## AgMo7 [C2/m], neutral molybdenum-site vacancy (V(Mo)) (site 2 of 4), calculated in a cell of 32 atoms
r2SCAN meta-GGA results
DOS within ~0.4 eV of EF: 0.709 states/eV per atom

## MnHf3Sc3Se2 [P-62m]
HSE06 hybrid DFT results
DOS within ~0.4 eV of EF: 0.739 states/eV per atom

## Ca2PtPd [P4/mmm], Ag substituting for Pd, 1 in 8
r²SCAN+rVV10 results
DOS within ~0.4 eV of EF: 0.261 states/eV per atom

## Pd7Pt5 [Cm], neutral palladium-site vacancy (V(Pd)) (site 2 of 7), calculated in a cell of 36 atoms
HSEsol results
DOS within ~0.4 eV of EF: 1.153 states/eV per atom

## PdMg2Sr [Cmcm], neutral strontium-site vacancy (V(Sr)), calculated in a cell of 32 atoms
r²SCAN+D3(BJ)-ATM+SOC results
DOS within ~0.4 eV of EF: 0.507 states/eV per atom

## PtCaGe [P31m], neutral interstitial platinum (Pt(i)), calculated in a cell of 27 atoms
GGA-PBEsol results
DOS within ~0.4 eV of EF: 0.368 states/eV per atom

## Zr6N [C2/m], substitutional phosphorus on the nitrogen site (P(N)), 1 out of 4
r2SCAN meta-GGA results
DOS within ~0.4 eV of EF: 0.854 states/eV per atom

## CrO2 [Pnma], substitutional sulfur on the oxygen site (S(O)) (site 2 of 2), dopant: S, 6.25%
GGA-PBEsol results
DOS within ~0.4 eV of EF: 0.393 states/eV per atom
spin polarization ratio near the Fermi energy: 98.67 %
net μ_spin per cell: 16 μ_B
largest atomic spin magnetic moment: 2.149 μ_B